Calculations on Zr3Al4C6 in R-3m with r2SCAN meta-GGA yield a shear modulus of 143 GPa, a Young's modulus of 346 GPa, a Poisson ratio of 0.21, a density of 4.76 g/cm³, a hydrostatic bulk modulus of 199 GPa and a universal anisotropy index of 0.03.